Formula & Space group & Case & expt. & Theory & Remark & Formation energy from the elements [eV/atom] \\
\hline
CaIrO$_2$S & P4/mmm & - & - & MACE-MPA-0 (machine-learned potential) & - & -1.1 \\
MoPtSe$_4$ & P2/m & - & - & rVV10 & not the ground state & -0.2 \\
Hf$_2$Na$_2$O$_5$ & P4/mmm & - & - & LDA & - & -3.2 \\
Cd$_3$Se$_4$Zn & P3m1 & - & - & revTPSS & doubtful: it includes the strain energy of another functional's geometry & -0.5 \\
CoO$_2$Zn & R$\bar{3}$m & started as R-3m & - & PBEsol & - & -0.9 \\
AlO$_4$Ta & I4$_1$md & - & - & r2SCAN+rVV10 & doubtful: it includes the strain energy of another functional's geometry & -3.3 \\
O$_6$SbTi$_2$Tl & Amm2 & - & - & MACE-MPA-0 (machine-learned potential) & - & -2.4 \\
SrPbTi2O6 & I4mm & - & - & PBE & - & -2.7 \\
Br$_2$KTl & P$\bar{3}$m1 & - & - & RPBE & - & -1.4 \\
NiNb2Se6 & P42/mnm & - & - & PET-OMat-S (machine-learned potential) & - & -0.5 \\
Mo$_2$STe$_3$ & P3m1 & - & - & rVV10 & - & -0.3 \\
Eu2SmPt7Sb4 & C2/m & - & - & PBE+U & - & -0.8 \\
BeMg$_2$O$_3$ & Imm2 & - & - & PBE & - & -2.6 \\
KAgF3 & I4/mcm & - & - & r²SCAN & doubtful: it includes the strain energy of another functional's geometry & -2.1 \\
GeBiInTe4 & - & sheet & - & PBEsol & - & -0.1 \\
stishovite (O$_2$Si) & P4$_2$/mnm & - & formation enthalpy = -874.4 kJ/mol (stishovite, 298 K) & rSCAN & doubtful: it includes the strain energy of another functional's geometry & -2.9 \\
PtS$_2$Se$_2$Sn & Imm2 & - & - & MACE-MPA-0 (machine-learned potential) & - & -0.4 \\
C$_2$Ge$_2$Si$_3$Sn & Pmm2 & - & - & PBE & - & 0.4 \\
InN$_8$ScY$_6$ & C2/m & - & - & SevenNet-l3i5+D3(BJ) (machine-learned potential) & - & -1.6 \\
La$_3$O$_6$Sc & R3 & - & - & SevenNet-l3i5 (machine-learned potential) & - & -3.4 \\
AlCuSe$_4$Si & I$\bar{4}$ & - & - & PET-OMat-S (machine-learned potential) & - & -0.5 \\
FeSb$_3$Zr$_5$ & P6$_3$/mcm & - & - & PBE & - & -0.6 \\
GeO$_8$Si$_3$ & C2/m & - & - & SevenNet-l3i5 (machine-learned potential) & - & -2.3 \\
O$_6$Pb$_2$TiZr & P4/mmm & started as P4/mmm & - & AM05 & doubtful: it includes the strain energy of another functional's geometry & -2.5 \\
CdHg$_3$MgSe$_5$ & Imm2 & - & - & rev-vdW-DF2 & doubtful: it includes the strain energy of another functional's geometry & -0.4 \\
GaAlP2 & R3m & - & - & PBE & doubtful: it includes the strain energy of another functional's geometry & -0.3 \\
Cd$_2$Mg$_3$O$_8$Zn$_3$ & P3m1 & - & - & PBE & - & -1.7 \\
NbNi$_2$PtSi$_4$ & Pm & - & - & PBEsol & - & -0.5 \\
AlFeO$_3$ & R3c & - & - & SCAN & not the ground state; doubtful: it includes the strain energy of another functional's geometry & -2.5 \\
Mg5Cu2O7 & I4/mmm & - & - & SevenNet-0 (machine-learned potential) & - & -2.1 \\
C$_2$SiTa & P6$_3$mc & - & - & r²SCAN & doubtful: it includes the strain energy of another functional's geometry & 0.0 \\
MoSe$_6$W & P4mm & - & - & LDA & doubtful: it includes the strain energy of another functional's geometry & 0.2 \\